DFT results

At the HSE level, an O dangling bond (backed by one Si) near the interface of SiO2 on the polar faces of 4H-SiC (depth 3.3 Å in a-SiO$_2$ from interface 1, on Si-face 4H-SiC (0001)) (remark: one site in one model; this method missed its lab check) shows a (0/-1) charge transition level above the VBM of 4H-SiC of 1.09 eV, an E$_C$ − E(0/-1) for 4H-SiC of 2.04 eV, an E(0/-1) − E$_V$, with E$_V$ of amorphous SiO$_2$ of 3.40 eV and a thermodynamic transition level (0/-1), energy below the conduction band minimum of amorphous SiO$_2$ of 4.08 eV.